Computed values

According to DFT-PBEsol, ZnCdMgSe2S [C2, monoclinic] has a conduction-band effective mass of 0.13 m_0.